Simulation summary

A substitutional Bi impurity at the Ni site in NiSi (space group Pnma, orthorhombic) (rich limits set by the pure elements or spontaneous vacancies, ignoring other compounds) was studied in RPBE on r2SCAN geometries (remark: not checked against measurements), where its dissolution energy of Bi from bulk Bi (Ni-rich) equals 5.96 eV and its dissolution energy of Bi from bulk Bi (Si-rich) equals 5.03 eV.
Within DFT-LDA, monoclinic (P21/c) Hf0.5Zr0.5O2 with Ca on 3.12% of the cation sites and W on 3.12% of the cation sites (stress-free, one quasi-random Hf15Zr15CaWO64 cell) (remark: not checked against measurements) is found to have a shortest pseudocubic lattice parameter of 5.070 Å, a length of the middle pseudocubic axis of 5.164 Å and a long-axis lattice parameter of the pseudocubic cell of 5.220 Å.
An S atom (in SH; bonded to H, and to 3 W of the surface) of the adsorbed product of the step H2S → SH* + H* (H2S dissociates at a bond to H) on W(110)-(2×1)-O (θ = 1/2, 3-fold hollow sites) (coverage 0.88 per nm²) was studied in r2SCAN ΔSCF on r2SCAN+rVV10 geometries (remark: its lab check passed, but had no case like this; the product may have lower forms), where its S 2p3/2 binding energy (referenced to the Fermi level, calibrated to one measured line) equals 162.34 eV.
C diffusing interstitially in Ti5Si3 (space group P6_3/mcm, hexagonal) (in the slowest direction, within the (001) plane) was studied in PBEsol + harmonic transition-state theory on rescaled r2SCAN geometries and vibrations (remark: not checked against measurements; a lower path may have been missed), where its base-10 logarithm of the diffusivity D (m²/s) at 100 °C equals -57.4, its base-10 logarithm of the diffusivity D (m²/s) at 400 °C equals -34.3, its base-10 logarithm of the diffusivity D (m²/s) at 800 °C equals -23.6, its activation energy for diffusion from the Arrhenius slope at 400 °C equals 3.84 eV and its common logarithm of the diffusion frequency factor D₀ in m²/s at 400 °C equals -5.6.